Computed values

[r2SCAN+rVV10] amorphous Al2O3 with 7.2 OH per nm², C atom (bonded to 3 H and C) of intact adsorbed BuOH, coverage 0.90 per nm² (remark: one small patch, and a learned potential made the glass; the surface is metastable, as it has a lower form): bonded C–H distance = 1.09 Å, interatomic distance between bonded C atoms = 1.52 Å, perpendicular height above the outermost heavy atom of the adsorbate-free substrate = 0.8 Å
[r2SCAN+rVV10] dried amorphous SiO2, with strained, exposed Si and 1.4 free OH per nm², C atom (bonded to 3 H and N; C-N 1.50 Å) of intact adsorbed Hf(NEtMe)4, coverage 0.69 per nm² (remark: one small patch, and a learned potential made the glass; the surface is metastable, as it has a lower form; at best metastable, as a reacted form is lower): bonded C–H distance = 1.09 Å, perpendicular height above the outermost heavy atom of the adsorbate-free substrate = 1.1 Å
[PBEsol at r2SCAN's lattice] β-gallium oxide, pair made of a C atom occupying an O lattice site and a H interstitial defect (C_O–H_i), charge +3, at a 3-fold site of O, C1 but nearly Cs symmetry: C–H bond length at the defect = 1.107 Å
[r2SCAN+rVV10] clean Mo(110), C atom (bonded to 3 H and C) of intact adsorbed BuSH, coverage 0.89 × 10¹⁴ cm⁻² (remark: at best metastable, as a reacted form is lower): bonded C–H distance = 1.09 Å, interatomic distance between bonded C atoms = 1.52 Å, perpendicular height above the outermost heavy atom of the adsorbate-free substrate = 4.3 Å
[r2SCAN+rVV10] clean Si(100)-p(2×2) with buckled dimers, C atom (bonded to H and 2 C, and to Si of the surface; one of 2 alike) of intact adsorbed thiophene, coverage 0.85 × 10¹⁴ cm⁻²: bonded C–H distance = 1.09 Å, minimum C–C bond length = 1.56 Å, longest C-C bond distance = 1.58 Å, C–Si bond length to the surface = 2.00 Å, perpendicular height above the outermost heavy atom of the adsorbate-free substrate = 1.3 Å
[r2SCAN+rVV10] clean Co(0001), C atom (bonded to H and 2 C, and to Co of the surface; C-C 1.43 to 1.44 Å, C-surface Co 2.39 Å) of intact adsorbed aniline, coverage 1.19 × 10¹⁴ cm⁻²: bonded C–H distance = 1.09 Å, perpendicular height above the outermost heavy atom of the adsorbate-free substrate = 2.0 Å
[r2SCAN+rVV10] AlN(0001) with three NH2 and one NH3 per four outermost Al atoms, one on each, C atom (in C2H3O2, which has no bond to the surface; bonded to 3 H and C) of reacted acetic acid (split into C2H3O2 (with no bond to the surface) and H (on N)), coverage 1.00 × 10¹⁴ cm⁻² (remark: the slab has an unscreened polarization field; other products may be lower): bonded C–H distance = 1.09 Å, interatomic distance between bonded C atoms = 1.51 Å, perpendicular height above the outermost heavy atom of the adsorbate-free substrate = 4.3 Å
[r2SCAN+rVV10] clean Ir(111), C atom (bonded to H, 2 C and Pt, and to Ir of the surface) of intact adsorbed Pt(MeCp)Me3, coverage 0.98 × 10¹⁴ cm⁻²: bonded C–H distance = 1.11 Å, interatomic distance between bonded C atoms = 1.52 Å, bonded C–Pt distance = 2.50 Å, C–Ir bond length to the surface = 2.13 Å, perpendicular height above the outermost heavy atom of the adsorbate-free substrate = 2.0 Å
[r2SCAN+rVV10] TiN(100) (clean surface), C atom (bonded to H and 2 C) of intact adsorbed acetylacetone (enol), coverage 0.86 × 10¹⁴ cm⁻²: bonded C–H distance = 1.09 Å, minimum C–C bond length = 1.37 Å, longest C-C bond distance = 1.48 Å, perpendicular height above the outermost heavy atom of the adsorbate-free substrate = 2.5 Å
[r2SCAN+rVV10] clean Ge(100)-p(2×2) with buckled dimers, C atom (bonded to H and 2 C; one of 3 alike) of intact adsorbed pyridine, coverage 0.78 × 10¹⁴ cm⁻²: bonded C–H distance = 1.08 Å, minimum C–C bond length = 1.38 Å, longest C-C bond distance = 1.39 Å, perpendicular height above the outermost heavy atom of the adsorbate-free substrate = 3.3 Å
[r2SCAN+rVV10] amorphous Si3N4 with 4.3 NH2 and 4.3 NH per nm², C atom (in a molecule with no bond to the surface; bonded to H and 2 O) of intact adsorbed HCOOH, coverage 0.86 per nm² (remark: one small patch, and a learned potential made the glass; the surface is metastable, as it has a lower form): bonded C–H distance = 1.11 Å, C-O bond length (min) = 1.22 Å, max. C-O bond distance = 1.30 Å, perpendicular height above the outermost heavy atom of the adsorbate-free substrate = 0.1 Å
[r2SCAN+rVV10] a-HfO2 with OH coverage of 6.7 nm⁻², C atom (bonded to H, N and 2 C; one of 2 alike) of intact adsorbed SiH3(NiPr2), coverage 0.84 × 10¹⁴ cm⁻² (remark: one small patch, and a learned potential made the glass): bonded C–H distance = 1.10 Å, bonded C–N distance = 1.47 Å, interatomic distance between bonded C atoms = 1.53 Å, perpendicular height above the outermost heavy atom of the adsorbate-free substrate = 0.0 Å
[r2SCAN+rVV10] Ru(0001) with 1 ML of H in fcc sites, C atom (in C6H12; bonded to 3 H and C; one of 2 alike) of reacted 3-hexyne (turned into C6H11 (with H from the slab, on H and Ru)), coverage 0.99 × 10¹⁴ cm⁻² (remark: other products may be lower): bonded C–H distance = 1.09 Å, interatomic distance between bonded C atoms = 1.52 Å, perpendicular height above the outermost heavy atom of the adsorbate-free substrate = 3.6 Å
[r2SCAN+rVV10] a-InGaZnO4 with OH coverage of 6.9 nm⁻², C atom (bonded to H and 2 C, and to In of the surface) of intact adsorbed MgCp2, coverage 0.86 × 10¹⁴ cm⁻² (remark: one small patch, and a learned potential made the glass; the surface is metastable, as it has a lower form; partly dissociated, with a bond stretched by over 18%; a bond of the surface opens): bonded C–H distance = 1.09 Å, minimum C–C bond length = 1.44 Å, longest C-C bond distance = 1.47 Å, C–In bond length to the surface = 2.31 Å, perpendicular height above the outermost heavy atom of the adsorbate-free substrate = 0.6 Å
[r2SCAN+rVV10] clean Rh(111), C atom (in C4H10AlO; bonded to 3 H and Al) of reacted AlMe2(OiPr) (split into C4H10AlO (on Rh) and CH3 (on Rh)), coverage 1.01 × 10¹⁴ cm⁻² (remark: other products may be lower): bonded C–H distance = 1.09 Å, bonded C–Al distance = 1.96 Å, perpendicular height above the outermost heavy atom of the adsorbate-free substrate = 3.8 Å
[r2SCAN+rVV10] H-terminated Si0.5Ge0.5(100)-(2×1) (one H per dimer atom), C atom (in C5H13AlO; bonded to H, O and 2 C) of reacted AlMe2(OiPr) (inserted into a surface Ge-Si bond), coverage 0.82 × 10¹⁴ cm⁻² (remark: one random arrangement of the alloy; other products may be lower): bonded C–H distance = 1.09 Å, bonded C–O distance = 1.50 Å, interatomic distance between bonded C atoms = 1.51 Å, perpendicular height above the outermost heavy atom of the adsorbate-free substrate = 2.7 Å
[r2SCAN+rVV10] gaseous fluoromethane (CH3F), C atom (bonded to 3 H and F), isolated molecule: bonded C–H distance = 1.09 Å, bonded C–F distance = 1.39 Å
[r2SCAN+rVV10] gaseous 1-dimethylamino-2-methyl-2-propanol (Hdmamp), C atom (bonded to 3 H and C; one of 2 alike), molecule in vacuo: bonded C–H distance = 1.09 Å, interatomic distance between bonded C atoms = 1.52 Å
[r2SCAN+rVV10] clean Cu(111), C atom (bonded to 3 H and Si) of intact adsorbed SiH3Me, coverage 1.14 × 10¹⁴ cm⁻²: bonded C–H distance = 1.09 Å, bonded C–Si distance = 1.87 Å, perpendicular height above the outermost heavy atom of the adsorbate-free substrate = 3.2 Å
[r2SCAN+rVV10] RuAl(110) (clean surface), C atom (bonded to 3 H and Ga) of intact adsorbed GaMe3, coverage 1.00 × 10¹⁴ cm⁻² (remark: at best metastable, as a reacted form is lower): bonded C–H distance = 1.09 Å, bonded C–Ga distance = 1.98 Å, perpendicular height above the outermost heavy atom of the adsorbate-free substrate = 3.3 Å
[r2SCAN+rVV10] NiAl(110) (clean surface), C atom (bonded to H, N and 2 C; one of 2 alike) of intact adsorbed SiH3(NiPr2), coverage 1.08 × 10¹⁴ cm⁻² (remark: partly dissociated, with a bond stretched by over 18%): bonded C–H distance = 1.10 Å, bonded C–N distance = 1.48 Å, minimum C–C bond length = 1.52 Å, longest C-C bond distance = 1.53 Å, perpendicular height above the outermost heavy atom of the adsorbate-free substrate = 3.3 Å